Crystal & Space group & Case & Method & Result \\
\hline
orthorhombic tin germanide (Sn3Ge) & Pmc21 & temperature: 300, bands: hse06 & Boltzmann transport at a constant relaxation time (r²SCAN's bands fitted to HSE06's, with spin-orbit coupling) & undoped Seebeck coefficient at 300 K -30 uV/K \\
rhombohedral BiCuTeSe & R3m & temperature: 300, bands: hse06 & Boltzmann transport at a constant relaxation time (r²SCAN's bands fitted to HSE06's, with spin-orbit coupling) & undoped Seebeck coefficient at 300 K -102 uV/K \\
rhombohedral thallium telluride (TlTe) & R3m & - & Boltzmann transport at a constant relaxation time (r²SCAN's bands fitted to HSE06's, with spin-orbit coupling) & undoped Seebeck coefficient at 300 K -9 uV/K; n-type conductivity mass at 300 K and a doping level of 10²⁰ cm⁻³ 0.26 m_e; Seebeck coefficient at 300 K and an electron concentration of 10²⁰ cm⁻³ in the constant relaxation time approximation -77 uV/K; p-type conductivity mass at 300 K and a doping level of 10²⁰ cm⁻³ 0.25 m_e; S (p-type, 10²⁰ cm⁻³, 300 K, constant τ) 51 uV/K; Fermi surface complexity factor at 300 K for an electron concentration of 10²⁰ cm⁻³ 4.0 \\
rhombohedral intermetallic LaScPd2Bi2 & R3m & temperature: 300, bands: hse06 & Boltzmann transport at a constant relaxation time (r²SCAN's bands fitted to HSE06's, with spin-orbit coupling) & undoped Seebeck coefficient at 300 K 83 uV/K \\
tetragonal intermetallic GaSn2Bi & I-42d & - & Boltzmann transport at a constant relaxation time (r²SCAN's bands fitted to HSE06's, with spin-orbit coupling) & undoped Seebeck coefficient at 300 K -27 uV/K; n-type conductivity mass at 300 K and a doping level of 10²⁰ cm⁻³ 0.13 m_e; Seebeck coefficient at 300 K and an electron concentration of 10²⁰ cm⁻³ in the constant relaxation time approximation -27 uV/K; p-type conductivity mass at 300 K and a doping level of 10²⁰ cm⁻³ 0.27 m_e; S (p-type, 10²⁰ cm⁻³, 300 K, constant τ) -22 uV/K; Fermi surface complexity factor at 300 K for an electron concentration of 10²⁰ cm⁻³ 7.5 \\